First-principles data

When CuSr2O2Cl in R-3m, rhombohedral is calculated with HSEsol, the theoretical smallest valence-to-conduction band separation at the same k-point is 4.25 eV, the mass per unit volume is 4.11 g/cm³ and the formation energy with respect to competing phases is -13 meV per atom.